Task: estimate the rVV10 result for Ge2PtSe2Te2 (#12).
Answer: average volume per atom 26.4 Å³ per atom